HISS run on O vacancy with added 2 F near the interface of SiO2 on the polar faces of 4H-SiC, 3.1 Å into the amorphous SiO2 from interface 1, the Si face, (0001), of 4H-SiC against SiO2 (remark: one site in one model; shallow levels aren't counted; its depth differs with its charge) finished: energetically favoured defect charge q throughout the energy gap of 4H-SiC = 0.00 e